First-principles data

Q: What does r²SCAN give for K2NiF4-type O4Sr2V?
A: The density of states within about 0.2 eV of the Fermi level is 0.284 states/eV per atom, the spin polarisation near the Fermi level is 94.71 % and the largest spin moment on one atom is 0.784 μB.

Task: estimate the WC result for the (001) surface plane of GeMoSi [#63] (slab thickness = 11.6 Å).
Answer: density of states within about 0.2 eV of the Fermi level 0.571 states/eV per atom

Task: estimate the LDA result for the (100) surface plane of Mo5W [#10] (slab thickness = 8.1 Å).
Answer: density of states within about 0.2 eV of the Fermi level 0.760 states/eV per atom

Q: What does LDA give for a (111) film of Co (about 8 Å thick)?
A: The density of states within about 0.2 eV of the Fermi level is 0.890 states/eV per atom, the spin polarisation near the Fermi level is -63.28 % and the largest spin moment on one atom is 1.725 μB.

Q: What does GGA-PBE give for a (110) film of NiFe (about 9 Å thick ({100} on the underlying cubic axes), with Mn for the outermost Fe)?
A: The density of states within about 0.2 eV of the Fermi level is 0.883 states/eV per atom, the spin polarisation near the Fermi level is -48.19 % and the largest spin moment on one atom is 3.712 μB.

Q: What does GGA-PBE give for the (0001) surface plane of D019 CdMg3 (slab thickness = 5.1 Å)?
A: The density of states within about 0.2 eV of the Fermi level is 0.413 states/eV per atom.

Q: What does LDA give for the (100) surface plane of Al2NiPt [#31] (slab thickness = 4.1 Å) (remark: doubtful)?
A: The density of states within about 0.2 eV of the Fermi level is 0.370 states/eV per atom.

Task: estimate the LDA+U result for CuO2Sn [#99].
Answer: density of states within about 0.2 eV of the Fermi level 0.431 states/eV per atom and mean Fermi velocity 3.354 10⁵ m/s